r2SCAN predicts that the (10-11) hexagonal Cr6Ge6Sc surface [P6/mmm] (3.8 Å film) has a calculated band gap of 0.00 eV. LDA predicts that monoclinic Hg2MgSe3 [Cm] has a calculated band gap of 0.00 eV. LDA gives trigonal CsP2RbZn2 [P-3m1] a calculated band gap of 0.51 eV. HISS gives the (1 0 0) triclinic AgO6V2 surface [P-1] (6.9 Å film) a calculated band gap of 2.36 eV. PBEsol+U predicts that the (001) surface of MgV2O6 [C2/c] (8.1 Å film) has a calculated band gap of 2.92 eV. HSEsol gives YSc5C2 [C2/m] a calculated band gap of 0.00 eV. PBEsol gives the (11-20) trigonal CCrNW surface [P3m1] (4.2 Å film) a calculated band gap of 0.00 eV. HSE12s predicts that tetragonal CN4Ti5 [I4/mmm] has a calculated band gap of 0.00 eV. B3PW91 predicts that triclinic Cu4GeHg2S4Se4Si [P1] has a calculated band gap of 1.26 eV. LDA predicts that the (1 0 0) orthorhombic BCr surface (5.8 Å film) has a calculated band gap of 0.00 eV. Measurements on bulk BCr (orthorhombic, Bf type, Cmcm) find a band gap of 0 eV (metallic, no gap). HSE06 predicts that HfMn2 [P63/mmc] has a calculated band gap of 0.00 eV. N12 gives Bi6Te7S [Cm] a calculated band gap of 0.00 eV. r2SCAN predicts that the (010) surface of Pb3SSe2 [C2/c] (6.4 Å film) has a calculated band gap of 0.00 eV. HSE06 predicts that the (1 0 0) orthorhombic Cd3Mg2S3Se2 surface [Imm2] (8.3 Å film) has a calculated band gap of 2.78 eV. rMS-RPBEl predicts that the (0 1 0) monoclinic Cs2HPbSb surface [P21/m] (7.0 Å film) has a calculated band gap of 1.03 eV. PBEsol+D3 predicts that orthorhombic Cd2OSe [Pnma] has a calculated band gap of 0.00 eV.